{"compound": "Zr3S", "space_group": "Cmcm, orthorhombic", "system": "bromine atom occupying a sulfur lattice site (Br_S), 1 out of 6", "method": "AM05", "density of states within about 0.4 eV of the Fermi level [states/eV per atom]": 0.753}
{"compound": "HfNiP", "space_group": "P-6m2", "system": "Fe substituting for Ni, 1 in 12", "method": "PBEsol", "density of states within about 0.4 eV of the Fermi level [states/eV per atom]": 0.494}
{"compound": "PdMnP", "space_group": "P31m, trigonal", "method": "BLYP", "density of states within about 0.4 eV of the Fermi level [states/eV per atom]": 0.634, "spin polarisation near the Fermi level [%]": -50.33, "largest spin moment on one atom [μB]": 2.251}
{"compound": "Pt12FeHf3", "space_group": "P4/mmm, tetragonal", "system": "zirconium atom occupying a hafnium lattice site (Zr_Hf) (site 1 of 2), 1 out of 6", "method": "PBEsol", "density of states within about 0.4 eV of the Fermi level [states/eV per atom]": 0.504, "spin polarisation near the Fermi level [%]": -29.31, "net spin moment of the cell [μB]": 9.724, "largest spin moment on one atom [μB]": 3.474}
{"compound": "AgAu4Ba2Si3", "space_group": "P-4m2, tetragonal", "method": "WC", "density of states within about 0.4 eV of the Fermi level [states/eV per atom]": 0.411}
{"compound": "T2-Ta5B2Si", "method": "rev-vdW-DF2", "density of states within about 0.4 eV of the Fermi level [states/eV per atom]": 0.348}
{"compound": "Cu3AsS4", "space_group": "P-43m, cubic", "system": "iridium atom occupying an arsenic lattice site (Ir_As), 1 out of 4", "method": "PBEsol", "density of states within about 0.4 eV of the Fermi level [states/eV per atom]": 0.392}
{"compound": "Mo2Ru3Co2", "space_group": "P3m1", "system": "Ni substituting for Co (site 4 of 4), 25% Ni", "method": "HSE12", "density of states within about 0.4 eV of the Fermi level [states/eV per atom]": 0.545, "spin polarisation near the Fermi level [%]": -6.53, "net spin moment of the cell [μB]": 9.158, "largest spin moment on one atom [μB]": 2.384}
{"compound": "Mo2NbSe4Te2", "system": "bismuth atom occupying a molybdenum lattice site (Bi_Mo) (next to 6 Se) in a sheet, 1 out of 6", "method": "AM05", "density of states within about 0.4 eV of the Fermi level [states/eV per atom]": 0.543}
{"compound": "Ti7Sn4", "space_group": "C2/m", "system": "Cd substituting for Sn (10-fold site), 1 in 12", "method": "r²SCAN+D3(BJ)", "density of states within about 0.4 eV of the Fermi level [states/eV per atom]": 0.951}
{"compound": "CoCu3", "space_group": "R-3m, rhombohedral", "method": "TM", "density of states within about 0.4 eV of the Fermi level [states/eV per atom]": 0.715, "spin polarisation near the Fermi level [%]": -55.48, "largest spin moment on one atom [μB]": 1.592}
{"compound": "NiRh2YSi2", "space_group": "Imma, orthorhombic", "system": "gold atom occupying a nickel lattice site (Au_Ni), 1 out of 6", "method": "r²SCAN-L", "density of states within about 0.4 eV of the Fermi level [states/eV per atom]": 0.422}
{"compound": "Zn7Au4Ca3", "space_group": "P-1, triclinic", "system": "neutral zinc vacancy defect (v_Zn) (next to 4 Au, 4 Ca and 3 Zn), 28-atom simulation cell", "method": "rev-vdW-DF2", "density of states within about 0.4 eV of the Fermi level [states/eV per atom]": 0.410}
{"compound": "Ga8N3P3Sb2", "space_group": "Cm", "system": "Fe substituting for Ga (site 3 of 8), 6.25% Fe", "method": "HSE12s", "density of states within about 0.4 eV of the Fermi level [states/eV per atom]": 0.052, "spin polarisation near the Fermi level [%]": 5.73, "net spin moment of the cell [μB]": 3.959, "largest spin moment on one atom [μB]": 3.483}
{"compound": "NiV3O8", "space_group": "C2, monoclinic", "method": "LDA", "density of states within about 0.4 eV of the Fermi level [states/eV per atom]": 0.511, "largest spin moment on one atom [μB]": 0.000}
{"compound": "Cu3Au", "space_group": "Pmmm, orthorhombic", "system": "palladium atom occupying a gold lattice site (Pd_Au), 1 out of 8", "method": "LDA", "density of states within about 0.4 eV of the Fermi level [states/eV per atom]": 0.277}